Simulation summary

With r2SCAN+rVV10, we obtain for I-4 InPS4(100) on P42/mnm TiO2(100) an ideal work of separation (W_sep) of 0.38 J m-2, a minimum atom–atom distance between film and substrate of 2.14 angstrom and an interface dipole of -0.31 eV.
Calculations on ZrPtGe(101)/GaGeTe(0001) with r2SCAN+rVV10 (remark: this method failed a lab check: work of separation) yield an ideal work of separation (W_sep) of 0.75 J m-2.
Calculations on Zr₃Si₂ deposited on Si(001), with interfacial Er with r²SCAN yield an interface energy of 0.46 J m-2.
Calculations on Be(0001)/TiO₂(110) (rutile type) with r2SCAN+rVV10 yield an equilibrium interfacial distance d0 of 0.96 angstrom.
With r2SCAN+rVV10, we obtain for P-3m1 BaMg2As2(0001) on C2/m Ga4GeO8(20-1) an ideal work of separation (W_sep) of 0.59 J m-2, a minimum atom–atom distance between film and substrate of 2.00 angstrom and an interface dipole of -1.15 eV.
Calculations on AlF₃(10-14)/TiAl(101) with r2SCAN+rVV10 (remark: an idealized interface; this method failed its lab check) yield an inverse interface capacitance with both electronic and lattice screening of -4.1 m²/F and a ΔEOT (relaxed ions) of -1.4 angstrom.
Calculations on the InGaO₃(11-20)/Zn₂SnO₄(001) [spinel (100)] interface with r2SCAN+rVV10 with HSE06 band edges yield a hole barrier from InGaO₃ into Zn₂SnO₄ of -0.83 eV and an electron barrier from Zn₂SnO₄ into InGaO₃ of -0.35 eV.
With r2SCAN+rVV10, we obtain for Pt(111)/SeO₂(100) (remark: this method failed a lab check: work of separation) an ideal work of separation (W_sep) of 0.46 J m-2.
With r2SCAN with hybrid band edges, we obtain for Ho₀.₇Ga₀.₃O₁.₅ on top of 4H-SiC (remark: a learned potential made the glass; this method failed a lab check: barrier for electrons; 4f levels left out) an electron injection barrier of -0.109 eV.
Calculations on P-31c Ti6O(10-10) on P63mc ZnO(10-10) with r2SCAN+rVV10 yield a minimum atom–atom distance between film and substrate of 1.89 angstrom and an interface dipole of -0.86 eV.
Calculations on P₀.₈Ti₀.₂O₂.₄ on top of 4H-SiC with r2SCAN with hybrid band edges (remark: a learned potential made the glass) yield a hole injection barrier of 0.764 eV.
With a dielectric-dependent hybrid+SOC, we obtain for the SrHfO₃–Ba₀.₅Pb₀.₅SnO₃ heterointerface (substrate: LaInO₃(001)) (remark: this method failed a lab check: barrier for electrons) an electron barrier from SrHfO₃ into Ba₀.₅Pb₀.₅SnO₃ of -3.107 eV.
Calculations on V3Ir on ZnO(0001) with r²SCAN yield an interface energy of -0.93 J m-2.
Calculations on P-4m2 AlInP2(100) [zincblende (110)] on R-3c GaF3(10-14) with r2SCAN+rVV10 yield an ideal work of separation (W_sep) of 1.48 J m-2, a minimum atom–atom distance between film and substrate of 1.77 angstrom and an interface dipole of -1.92 eV.
Calculations on Pt₃Sn(111)/antifluorite-structured Li₂O(111) with r2SCAN+rVV10 yield an equilibrium interfacial distance d0 of 2.37 angstrom.
With r2SCAN+rVV10, we obtain for an Ir(100) contact to MoTe₂ monolayer an unrelaxed W_sep of 1.778 J m-2, a monolayer–substrate separation of 2.439 angstrom, a work function Φ of the contact of 5.752 eV and a vacuum level shift on adding the 2D layer of -1.378 eV.